Task: estimate the PET-OMat-S (machine-learned potential) result for a neutral Sn vacancy in SnGeSi6 (R3m) (32-atom cell, from the pure elements).
Answer: formation enthalpy 2.92 eV

Q: What does MACE-MPA-0 (machine-learned potential) give for a neutral arsenic-on-gallium antisite defect (site 2 of 2) in In2Ga2AlAs5 (R3m) (40-atom supercell, referenced to the pure elements)?
A: The formation enthalpy is 1.59 eV.

Task: estimate the PET-OMAD-S (machine-learned potential) result for a neutral palladium-on-lutetium antisite defect in LuPdIn (P31m) (27-atom supercell, referenced to the pure elements).
Answer: formation enthalpy 1.50 eV

Task: estimate the PBE+D3(BJ) result for the neutral lithium interstitial in greenockite (cadmium sulfide) (Cd-rich case, periodic cell with 36 atoms) (remark: doubtful: it includes the strain energy of another functional's geometry).
Answer: formation enthalpy -0.12 eV

Task: estimate the PET-OMat-S (machine-learned potential) result for a neutral antimony vacancy in a sheet of BiSbS3 (20-atom supercell, referenced to the pure elements).
Answer: formation enthalpy 2.94 eV

Task: estimate the PBE result for a neutral Bi interstitial in Li2BiAsO6 (R3) (40-atom cell, from the pure elements).
Answer: formation enthalpy -0.70 eV

Q: What does rev-vdW-DF2 give for a neutral molybdenum-on-tellurium antisite defect (next to 3 W) in WMoTe4 (P-6m2) (24-atom supercell, referenced to the pure elements)?
A: The formation enthalpy is 3.91 eV.

Q: What does PBE give for a neutral nickel vacancy in CoNi3Si8 (Pm-3m) (24-atom supercell, referenced to the pure elements)?
A: The formation enthalpy is 2.51 eV.

Q: What does PBE give for the neutral nitrogen interstitial in ZnAl3C3 (R3m) (28-atom supercell, referenced to the pure elements) (remark: doubtful: it includes the strain energy of another functional's geometry)?
A: The formation enthalpy is -0.20 eV.

Q: What does PET-OMat-S+D3(BJ) (machine-learned potential) give for a neutral indium interstitial in In3GaSe2S2 (P3m1) (32-atom supercell, referenced to the pure elements)?
A: The formation enthalpy is 1.04 eV.

Q: What does PET-OMat-S (machine-learned potential) give for a neutral aluminum interstitial in AgAl3 (P4/mmm) (in-plane strain: -1% biaxial, plane: (001), cell size: 32 atoms, μ_Ag at the Ag-rich limit)?
A: The formation enthalpy is 2.70 eV.

Q: What does PBEsol give for a neutral tellurium vacancy in Mg4Se3Te (P3m1) (32-atom supercell, referenced to the pure elements)?
A: The formation enthalpy is 2.89 eV.

Q: What does r²SCAN give for a neutral aluminum vacancy in IrCoAl4 (P4/mmm) (24-atom supercell, referenced to the pure elements) (remark: doubtful: it includes the strain energy of another functional's geometry)?
A: The formation enthalpy is 2.01 eV.

Task: estimate the PET-MAD-S 1.6 (machine-learned potential) result for a neutral indium-on-aluminum antisite defect (7-fold site) in Cu2InAl3 (Fmm2) (36-atom supercell, referenced to the pure elements).
Answer: formation enthalpy 0.40 eV

Task: estimate the PBE+D3(BJ) result for a neutral tellurium-on-gallium antisite defect in LaGaTe3 (P3m1) (35-atom supercell, referenced to the pure elements).
Answer: formation enthalpy 1.60 eV

Q: What does PET-OMAD-S (machine-learned potential) give for a neutral Ca-on-Ge antisite in Ca2Pd3Ge (R-3m) (24-atom cell, from the pure elements)?
A: The formation enthalpy is 2.20 eV.

Q: What does LDA give for the neutral hydrogen interstitial in InAlN2 (Pmn21) (32-atom supercell, referenced to the pure elements) (remark: doubtful: it includes the strain energy of another functional's geometry)?
A: The formation enthalpy is 1.16 eV.

Q: What does SCAN give for a neutral zirconium vacancy in Li2ZrTeO6 (R3) (40-atom supercell, referenced to the pure elements) (remark: doubtful: it includes the strain energy of another functional's geometry)?
A: The formation enthalpy is 16.94 eV.

Task: estimate the r²SCAN result for a neutral oxygen interstitial in ilmenite-type zinc metatitanate (40-atom supercell, referenced to the pure elements).
Answer: formation enthalpy 1.92 eV

Task: estimate the PBEsol+D3 result for a neutral indium-on-gallium antisite defect (site 4 of 4) in InGa4AlN6 (Cm) (36-atom supercell, referenced to the pure elements) (remark: doubtful: it includes the strain energy of another functional's geometry).
Answer: formation enthalpy 1.31 eV

Q: What does PET-OMat-S (machine-learned potential) give for a neutral vanadium-on-germanium antisite defect in VGe3 (Pm-3n) (V-rich case, periodic cell with 32 atoms)?
A: The formation enthalpy is -0.40 eV.

Task: estimate the SevenNet-l3i5 (machine-learned potential) result for a neutral aluminum-on-phosphorus antisite defect (next to 2 Al and 2 Ga) in GaAl5AsP5 (Pmm2) (24-atom supercell, referenced to the pure elements).
Answer: formation enthalpy 2.65 eV

Q: What does MACE-MPA-0 (machine-learned potential) give for a neutral Li interstitial in ScIn2AlO6 (R3) (40-atom cell, from the pure elements)?
A: The formation enthalpy is -0.93 eV.

Q: What does PBEsol give for a neutral gold vacancy (next to 12 Au) in CrAu7 (Fm-3m) (Cr-rich case, periodic cell with 32 atoms)?
A: The formation enthalpy is 0.50 eV.